DFT results

| compound | system | functional | remark | result |
|---|---|---|---|---|
| bond-breaking step N2H4* → NH2NH* + hydrogen adatom on molybdenum (110) with a preadsorbed N(CH3)2 density of 2.7 nm⁻² | cell cross-section 1.12 nm^2 | harmonic transition-state theory on rev-vdW-DF2 | this method missed its lab check on clean surfaces' barriers | log10 of the forward rate constant in s⁻¹ (200 °C) 9.7; log10 of the forward rate constant in s⁻¹ (300 °C) 10.2; log10 of the forward rate constant in s⁻¹ (400 °C) 10.6; log10 of the backward rate constant in s⁻¹ (300 °C, per site at unit coverages) -3.0 |
| Ru(CH2CHCHCH2)(CO)3* → Ru(CH2CHCHCH2)(CO)2* + CO* on Ru(0001) with 7.5 CO/nm² preadsorbed | cell cross-section 1.59 nm^2 | harmonic transition-state theory on rev-vdW-DF2 | this method missed its lab check on clean surfaces' barriers; the saddle has no imaginary mode on a rigid slab; may be too fast, as any rise to the separated fragments isn't counted | log10 of the forward rate constant in s⁻¹ (200 °C) 12.4; log10 of the forward rate constant in s⁻¹ (300 °C) 12.5; log10 of the forward rate constant in s⁻¹ (400 °C) 12.5; log10 of the reaction probability per collision from the gas (300 °C, if the layer doesn't block it) 0.0 |